{"compound": "tetragonal VAlSe₄", "space_group": "No. 82", "method": "r2SCAN+rVV10", "calculated largest energy gap near the Fermi level [eV]": 0.523, "calculated E_gap (HOMO-LUMO) [eV]": 0.523}
{"compound": "cubic thallium hexafluorosilicate (Tl₂SiF₆)", "space_group": "No. 225", "method": "PBE0@PBE", "calculated largest energy gap near the Fermi level [eV]": 6.816, "calculated E_gap (HOMO-LUMO) [eV]": 6.816}